In2CN2O2 (P63/mmc) by r²SCAN → formation enthalpy -0.84 eV atom⁻¹